Computed values

We ran BEEF-vdW on a neutral silver-site vacancy (6-fold site) in Ag7In6 in R-3m (26-atom cell) (remark: doubtful) and found that its N(E) within ~0.4 eV of E_F is 0.376 states/eV per atom.
When a neutral phosphorus-site vacancy in BaAuP in P-3m1 (54-atom cell) is calculated with r2SCAN, the N(E) within ~0.4 eV of E_F is 0.214 states/eV per atom.